First-principles data

r2SCAN predicts that a neutral Ta-on-Cr antisite (Ta_Cr) in Fe3CrTa2 [R-3m, no. 166] (supercell size: 24 atoms) has an average displacement of first-nearest-neighbor atoms away from the defect site of 0.040 angstrom and a max. displacement of host atoms of 0.060 angstrom.
r2SCAN gives InWO4 [P21/c, no. 14] a heat of formation of -2.01 eV per atom.